Calculated properties

Crystal; System; Method; Remark; d_min(Al–Ni) [Å]; Maximum Al–Ni bond length [Å]; d_min(Al–Al) [Å]; Longest Al–Al bond [Å]; Bond length between surface Al and adsorbate I [Å]
clean NiAl(110); "surface Al atom (bonded to 6 Ni and 4 Al, and to I of the adsorbate; 0.1 Å below the adsorbate-free surface's top heavy atom; one of 4 alike) beside reacted SiI4 (split into Si (on Al and Ni) and 4 × I (on Al and Ni)), coverage = 1.08/nm2"; r²SCAN+rVV10; other products may be lower; 2.43; 2.57; 2.80; 2.89; 2.81